At the hybrid DFT (HSE06) level, H interstitial near the amorphous La₂O₃/amorphous HfO₂ interface (2.6 Å inside a-HfO₂ from interface 1, coordinated by 1 O (q = +1) or by 1 Hf and 2 La (q = -1)) (remark: one site in one model; a metastable level; the H stays a proton, with its electrons on the stack's own atoms; not converged with the cell's size; a charge may be bound only by the small cell; this method missed its lab check; includes rebonding) shows a vertical level above valence band of amorphous La2O3 (charge 0 to +1) of 2.93 eV, a relaxation energy after the vertical transition (charge 0 to +1) of 1.29 eV and a mass-weighted displacement ΔQ between the charge states (+1/0) of 6.4 amu^½ Å.